{"compound": "α-dilanthanum trisulfide", "method": "r²SCAN", "transverse speed of sound [km s⁻¹]": 2.66}